First-principles data

TiP-type HfAs, r2SCAN structure by r2SCAN + spin-orbit coupling → ballistic conductance per area (across the (0001) plane) 0.167 ×10¹⁵ S/m², ballistic conductance per area (across the (10-10) plane) 0.235 ×10¹⁵ S/m², ballistic conductance per area (across the (11-20) plane) 0.241 ×10¹⁵ S/m², ballistic conductance per area (across the (10-11) plane) 0.233 ×10¹⁵ S/m²
amorphous indium zinc oxide with an atomic In:Zn ratio of 2:1, O atom (bonded to 3 In and 1 Zn; to 2 In and 1 Zn without the defect; 3.38 Å from the defect) at interstitial H (charge +1; as a hydroxyl; nearest metals In at 2.6 Å, Zn at 2.6 Å, In at 2.7 Å, In at 3.1 Å and In at 3.2 Å) by r2SCAN (remark: not checked against measurements; a learned potential made the glass; includes a lasting rearrangement of the glass; without the cell's charged background, about 0.2 eV higher per unit of positive charge; with the core hole its sign may differ) → initial-state O 1s binding-energy shift (relative to its element's mean in the defect-free film) 0.14 eV, initial-state O 1s binding-energy shift (relative to the same atom without the defect) 0.30 eV
L12 LuPd<sub>3</sub>, r2SCAN structure by LAK → mean Fermi velocity 7.94 ×10⁵ m/s
a single Au adatom on Ag(111) by r2SCAN+rVV10 → distance to the nearest Ag atom (at its lowest site) 2.69 Å, height above the clean surface's outermost atom (at its lowest site) 2.05 Å, Bader charge (at its lowest site) -0.31 e, magnitude of its Hirshfeld spin moment (at its lowest site) 0.00 μB, energy in the hcp hollow less that in the fcc hollow 0.014 eV
dissociation of adsorbed CH<sub>2</sub>OH into adsorbed CHOH and H on W(110) by harmonic transition-state theory on RPBE//rev-vdW-DF2 → log10 of the forward rate constant in s⁻¹ (200 °C) 8.4, log10 of the forward rate constant in s⁻¹ (300 °C) 9.2, log10 of the forward rate constant in s⁻¹ (400 °C) 9.8, log10 of the backward rate constant in s⁻¹ (300 °C, per site at unit coverages) 5.3
tetragonal zirconium trialuminide, r2SCAN structure by r2SCAN + Boltzmann transport with a constant mean free path (remark: this method missed its lab check) → apparent carrier density from the size of the mean Hall coefficient at 295 K 6.22 ×10²² cm⁻³, Hall mobility at 295 K per nm of mean free path 0.522 cm²/(V s)
amorphous In-Ga-Zn oxide (In:Ga:Zn = 2:1:3), Zn atom (bonded to 5 O; 3.11 Å from the defect) at an O vacancy (charge +2; the missing O was bonded to 2 In and 2 Zn; nearest metals Zn at 2.5 Å, Zn at 2.5 Å, In at 2.5 Å, In at 3.0 Å and Zn at 3.1 Å) by r2SCAN (remark: not checked against measurements; a learned potential made the glass; without the cell's charged background, about 0.2 eV higher per unit of positive charge; with the core hole its sign may differ) → initial-state Zn 1s binding-energy shift (relative to its element's mean in the defect-free film) -0.10 eV, initial-state Zn 1s binding-energy shift (relative to the same atom without the defect) 0.22 eV
aqueous conversion of [WO(C3H4O3)(OH)2(H2O)] (distorted octahedral, singlet, ligand bound by 1 alcohol O and 1 carboxyl O) to [WO2(C3H5O3)(OH)(H2O)] (octahedral, singlet, ligand bound by 1 alcohol OH and 1 carboxyl O, protonated at coordinated alcohol O), balanced by liquid water; ligand, in any protonation state: L-lactate by r2SCAN-D4/SMD//B3LYP-D4 with no outer waters (remark: not checked against measurements) → standard Gibbs energy change at 25 °C 18.6 kJ/mol
tetragonal (P42/nmc) ZrO<sub>2</sub> doped with 6.25 at.% Si (cation basis), clamped to the polar phase's (111) plane at 0% biaxial strain, in its own lowest orientation, one quasi-random Zr30Si2O64 cell by LDA (remark: the same calculation in r2SCAN+rVV10 missed its lab check) → energy relative to the polar Pca21 film -44.3 meV per formula unit
Ta-terminated rock-salt TaN(111) / C11b MoSi2(110) junction, listed from the bottom up, matched at 7:3 surface cells, strained by up to 2.6%, each crystal's close-packed rows turned from the last one's by 19° by PBEsol + Landauer transport (remark: the same calculation in r2SCAN missed its lab check on sharp joins of pure metals; an idealized interface; may not be converged; sensitive to the cell, as the crystal has few channels) → specific resistance 8.55 fΩ m², mean electron reflection probability (incident from the lower TaN) 95.3 %, mean electron reflection probability (incident from the upper MoSi2) 37.8 %, Landauer conductance per area 0.07784 ×10¹⁵ S/m²
a-SiO<sub>2</sub> (4.1 OH/nm²), band of the Si-O stretch of O bonded to Hf and Si (the lower in wavenumber of 2 such; one mode per cell) at the reacting site after the step O-H* + O-Hf(C5H5)(NMe2)2* → (O)2Hf(C5H5)(NMe2)* + HNMe2 (earlier: HfCp(NMe2)3 binds at O-H and loses NMe2 as HNMe2), 1.5 nm² cell by PBEsol (remark: not checked against measurements; one small patch, and a learned potential made the glass; the product may have lower forms) → infrared intensity (per cell, field normal to the surface) 1.0 km/mol
single Co adatom on the Ir(100) surface by transition-state theory on r2SCAN+rVV10 (remark: this method missed its lab check on barriers; the program warned about an electronic state; the prefactor is assumed, and may be tenfold off) → rate per path of exchange with a surface atom (25 °C) 2e-12 s⁻¹, rate per path of exchange with a surface atom (100 °C) 1.6e-07 s⁻¹, rate per path of exchange with a surface atom (250 °C) 0.062 s⁻¹, rate per path of exchange with a surface atom (400 °C) 78 s⁻¹
amorphous InGaZnO4 (cooled at 3 K/ps), Zn atom (bonded to 5 O; 3.99 Å from the defect) at an O vacancy (charge 0; the missing O was bonded to 1 In, 1 Ga and 1 Zn; nearest metals Ga at 1.5 Å, Zn at 1.8 Å, In at 1.8 Å, In at 3.4 Å and Zn at 3.4 Å) by r2SCAN (remark: such values missed their lab check; a learned potential made the glass) → quadrupole coupling C_Q of ⁶⁷Zn 18.5 MHz, field-gradient asymmetry η 0.84
one Ne atom on free-standing pristine monolayer 1H-TaS2, at the transition state for passing through by rev-vdW-DF2 → harmonic wavenumber of the guest with the sheet held still (highest mode) 446 cm-1, harmonic wavenumber of the guest with the sheet held still (2nd highest mode) 445 cm-1, real wavenumber along the path with the sheet held still 139 cm-1
gaseous CFBr, name: bromofluoromethylene by ωB97X-D3(BJ) → Hirshfeld charge on the C atom 0.02 e, Hirshfeld charge on the F atom -0.01 e, Hirshfeld charge on the Br atom -0.01 e
gaseous SiF(NH2), name: amidofluorosilicon by ωB97M-V without VV10//ωB97X-D3(BJ) → dipole moment 2.31 D
gaseous CF2Br, name: bromodifluoromethyl radical by CCSD(T)//ωB97X-D3(BJ) (remark: not checked against measurements) → vertical ionization energy 9.68 eV, vertical electron affinity 0.77 eV, adiabatic electron affinity 2.29 eV, anion vertical detachment energy 3.68 eV
Rh [Fm-3m], interstitial H at the intrinsic stacking fault on (111) by RPBE on r2SCAN geometries (remark: not checked against measurements) → segregation energy (on the lowest site in the fault, negative if bound) 0.020 eV
Al<sub>2</sub>Lu [Fd-3m, cubic], chemical (antisite) disorder, long-range order parameter 0.76, where 1 is ordered and 0 random by PBEsol → typical distance from Lu to the nearest Lu 3.29 Å, typical distance from Lu to the nearest Al 3.09 Å, typical distance from Al to the nearest Al 2.68 Å
tungstenite (tungsten disulfide) [P6<sub>3</sub>/mmc, hexagonal], B<sub>i</sub>, in the growth that favours it most, with chemical potentials relative to the elements of -0.2 eV for B by r2SCAN+rVV10 with HSE06 band edges (remark: a lower state may be missing; not checked against measurements) → formation energy with Fermi level at valence band top (charge +3) 3.71 eV, formation energy with Fermi level at valence band top (charge +2) 3.57 eV, formation energy with Fermi level at valence band top (charge +1) 3.56 eV, formation energy with Fermi level at valence band top (charge 0) 3.92 eV, formation energy with Fermi level at valence band top (charge -1) 4.50 eV, formation energy with Fermi level in mid gap 3.71 eV
diamond cubic Si [Fd-3m], C on Si's site next to interstitial N, charge 0, C1 symmetry, local vibrational mode: the 3rd highest of 5, mainly a stretch of Si-C by r2SCAN → isotope shift of the harmonic wavenumber (¹⁵N in place of ¹⁴N at the defect's N) -1.4 cm-1, isotope shift of the harmonic wavenumber (¹³C in place of ¹²C at the defect's C) -20.1 cm-1, isotope shift of the harmonic wavenumber (³⁰Si in place of ²⁸Si at a Si 1.73 Å from the defect's N) -3.5 cm-1
single gas-phase pair of neutral Rb and Nb atoms, lowest electronic state found, relative to the separate atoms by scalar-relativistic CCSD(T) (remark: not checked against measurements; less sure, as one determinant describes the pair poorly) → interaction energy (2.2 Å apart) 1.429 eV, interaction energy (2.4 Å apart) 0.525 eV, interaction energy (2.6 Å apart) -0.104 eV, interaction energy (2.8 Å apart) -0.545 eV
freestanding (001)-oriented ZrO<sub>2</sub> thin film 8 cation layers thick, cut from the ferroelectric orthorhombic Pca2_1 phase, polar axis c, with 2 H2O taken up on each face and 1 × (H⁺ taken off on the positive face and H⁺ added on the negative face) per 27 Å² cell by r2SCAN+rVV10 (remark: not checked against measurements) → mean bond length of O bound to 2 cations (at the polarization's positive face) 2.03 Å, mean Bader charge of O bound to 2 cations (at the polarization's positive face) -1.30 e, mean bond length of OH bound to 2 cations (at the polarization's positive face) 2.18 Å, mean Bader charge of OH bound to 2 cations (at the polarization's positive face) -0.69 e
wurtzite-structure ZnO (10-10) facet taken from the bare state to a surface loading of 6.0 H atoms per nm², reaction H(g) → H(surface), 1.34 nm² cell by HSE06//r2SCAN+rVV10 (remark: not checked against measurements) → mean reaction energy (from zero up to this coverage) -2.47 eV